Simulation summary

When Cu2AgSn (Fm-3m) is calculated with r²SCAN, the colour CIELAB (L*) is 82, the colour CIELAB (a*) is -4, the colour CIELAB (b*) is -2 and the colour CIELAB (C*) is 4.

When MoPd12Zn3 (P4/mmm) is calculated with r²SCAN, the colour CIELAB (L*) is 82, the colour CIELAB (a*) is 3, the colour CIELAB (b*) is -1 and the colour CIELAB (C*) is 3.

We ran r²SCAN on MgHfPd4Zn2 (P4/mmm) and found that its colour CIELAB (L*) is 73, its colour CIELAB (a*) is 6, its colour CIELAB (b*) is 5 and its colour CIELAB (C*) is 8.

We ran r²SCAN on Ca3Hf2TaN6 (C2/m) and found that its colour CIELAB (L*) is 50, its colour CIELAB (a*) is -3, its colour CIELAB (b*) is -15 and its colour CIELAB (C*) is 15.

We ran r²SCAN on Ca4YPd5 (P4/mmm) and found that its colour CIELAB (L*) is 84, its colour CIELAB (a*) is -1, its colour CIELAB (b*) is 17 and its colour CIELAB (C*) is 17.

We ran r2SCAN+rVV10 on La2AlSe (Cmcm) and found that its colour CIELAB (L*) is 70, its colour CIELAB (a*) is 0.00, its colour CIELAB (b*) is 4 and its colour CIELAB (C*) is 4.

We ran r²SCAN on Mg2Pd2Au7 (Immm) and found that its colour CIELAB (L*) is 80, its colour CIELAB (a*) is 3, its colour CIELAB (b*) is 3 and its colour CIELAB (C*) is 4.

When Au6AlGe2 (C2/m) is calculated with r²SCAN, the colour CIELAB (L*) is 86, the colour CIELAB (a*) is 0.00, the colour CIELAB (b*) is 2 and the colour CIELAB (C*) is 2.

When TaNbW (Fmm2) is calculated with r²SCAN, the colour CIELAB (L*) is 79, the colour CIELAB (a*) is 1, the colour CIELAB (b*) is 2 and the colour CIELAB (C*) is 2.

We ran r²SCAN on Mg3PdCu2 (P4/mmm) and found that its colour CIELAB (L*) is 90, its colour CIELAB (a*) is -4, its colour CIELAB (b*) is 7 and its colour CIELAB (C*) is 8.

We ran r2SCAN+rVV10 on Sc4SnSbTe2 (P2/m) and found that its colour CIELAB (L*) is 69, its colour CIELAB (a*) is 0.00, its colour CIELAB (b*) is 2 and its colour CIELAB (C*) is 2.

When La2Ag5Al5 (Pmmm) is calculated with r²SCAN, the colour CIELAB (L*) is 80, the colour CIELAB (a*) is 0.00, the colour CIELAB (b*) is 0.00 and the colour CIELAB (C*) is 0.00.

We ran r²SCAN on La2Rh4Ga3Ge (P-4m2) and found that its colour CIELAB (L*) is 79, its colour CIELAB (a*) is -1, its colour CIELAB (b*) is 4 and its colour CIELAB (C*) is 4.

We ran r²SCAN on WAl6Ge (Pm-3) and found that its colour CIELAB (L*) is 80, its colour CIELAB (a*) is 2, its colour CIELAB (b*) is -3 and its colour CIELAB (C*) is 3.

When YIr4Si2 (P4_2/mnm) is calculated with r²SCAN, the colour CIELAB (L*) is 78, the colour CIELAB (a*) is 0.00, the colour CIELAB (b*) is -5 and the colour CIELAB (C*) is 5.

When Mg4Pt2InAl (P-6m2) is calculated with r²SCAN, the colour CIELAB (L*) is 80, the colour CIELAB (a*) is -7, the colour CIELAB (b*) is 8 and the colour CIELAB (C*) is 10.

We ran r²SCAN on LaCu2Si2 (I4/mmm) and found that its colour CIELAB (L*) is 74, its colour CIELAB (a*) is -1, its colour CIELAB (b*) is 0.00 and its colour CIELAB (C*) is 1.

We ran r2SCAN+rVV10 on La6Ge2PS3 (C2/m) and found that its colour CIELAB (L*) is 60, its colour CIELAB (a*) is 2, its colour CIELAB (b*) is -4 and its colour CIELAB (C*) is 5.

We ran r²SCAN on Sr2RhPtIn4 (Amm2) and found that its colour CIELAB (L*) is 74, its colour CIELAB (a*) is 3, its colour CIELAB (b*) is -1 and its colour CIELAB (C*) is 3.

We ran r²SCAN on Ti3B3N (Cmcm) and found that its colour CIELAB (L*) is 78, its colour CIELAB (a*) is -1, its colour CIELAB (b*) is 4 and its colour CIELAB (C*) is 4.

We ran r²SCAN on MgZrAu (P-62m) and found that its colour CIELAB (L*) is 80, its colour CIELAB (a*) is 3, its colour CIELAB (b*) is 6 and its colour CIELAB (C*) is 6.

We ran r²SCAN on Mg3AgAu2 (P4/mmm) and found that its colour CIELAB (L*) is 94, its colour CIELAB (a*) is -1, its colour CIELAB (b*) is 0.00 and its colour CIELAB (C*) is 1.

When TiNbPt2 (P4/mmm) is calculated with r²SCAN, the colour CIELAB (L*) is 82, the colour CIELAB (a*) is 1, the colour CIELAB (b*) is 6 and the colour CIELAB (C*) is 6.

We ran r²SCAN on La2Pd6Si (P-3m1) and found that its colour CIELAB (L*) is 77, its colour CIELAB (a*) is -1, its colour CIELAB (b*) is 5 and its colour CIELAB (C*) is 5.